When Mg2Sc3TiS8 (space group R-3m, #166) is calculated with r2SCAN, the average partial charge on magnesium by Bader partitioning is 1.68 e, the average partial charge on scandium by Bader partitioning is 1.90 e, the average partial charge on titanium by Bader partitioning is 1.76 e and the average partial charge on sulfur by Bader partitioning is -1.35 e.